First-principles data

A C dangling bond (backed by three Si) with added F (charge 0; at the interface at the C face (000-1) of 4H-SiC; nearest its centre are C at 0.7 Å, F at 0.7 Å and Si at 2.2 Å) in a stack of SiO2 on 4H-SiC(0001) and (000-1) (model 3) was studied in PBEsol on HSE06 geometries (remark: atoms' shifts narrowly missed their lab check; one small model of the interface), where its initial-state C 1s binding-energy shift caused by the defect (mean over 5 atoms 3.2 Å from the defect's centre) equals 0.03 eV, its initial-state O 1s binding-energy shift caused by the defect (one atom 3.2 Å from the defect's centre) equals -0.13 eV, its initial-state Si 2p binding-energy shift caused by the defect (one atom 3.2 Å from the defect's centre) equals -0.06 eV, its initial-state Si 2p binding-energy shift caused by the defect (one atom 3.3 Å from the defect's centre) equals -0.05 eV, its initial-state C 1s binding-energy shift caused by the defect (mean over 2 atoms 3.6 Å from the defect's centre) equals 0.05 eV and its initial-state C 1s binding-energy shift caused by the defect (one atom 3.7 Å from the defect's centre) equals 0.07 eV.